First-principles data

Compound	Case	Theory	Remark	Result
amorphous In-Ga-Zn-O (In:Ga:Zn = 2:1:1)	O atom (bonded to 2 In, 1 Ga and 1 Zn; 2.51 Å from the defect) at an O vacancy (charge 0; the missing O was bonded to 2 Ga and 1 Zn; nearest metals Ga at 1.4 Å, Ga at 1.5 Å, Zn at 2.1 Å, Ga at 2.8 Å and Ga at 3.7 Å)	LAK on r²SCAN geometries	such values missed their lab check; a learned potential made the glass	C_Q(¹⁷O) 3.79 MHz
Tl-doped SiGe (F-43m, 7.3×10²⁰ cm⁻³, 3.12% of Si sites substituted)	ordered alloy, neutral dopants in a periodic supercell, undoped r2SCAN lattice parameters, without SOC	DFT-r2SCAN	the same calculation in HSE06 missed its lab check	optical effective mass of holes m*$_{opt}$ 0.328 mₑ; Drude plasma frequency 1.75 eV
single W adatom on the Ir(111) surface	-	transition-state theory on PBEsol with r²SCAN+rVV10's prefactor	the same calculation in r2SCAN+rVV10 missed its lab check on barriers	jump rate per path along the easiest diffusion direction at 25 °C 9.6 s⁻¹; jump rate per path along the easiest diffusion direction at 100 °C 2000 s⁻¹; jump rate per path along the easiest diffusion direction at 250 °C 840000 s⁻¹; jump rate per path along the easiest diffusion direction at 400 °C 2.4e+07 s⁻¹
Ga in place of one Si atom in the top plane of the Co/Si-terminated CoSi(100) surface	-	rev-vdW-DF2	this method missed its lab check on pure metals	E$_{segr}$ from a like site at 4.4 Å depth to this site (negative if exothermic) -0.43 eV